{"formula": "ZnCd4S3Se2", "sg": "R3m", "xc": "PET-OMAD-S (machine-learned potential)", "atomic volume [Å^3/atom]": 24.9}
{"formula": "full-Heusler TiFe2Ge", "xc": "PBEsol", "bulk modulus B0 [GPa]": 236}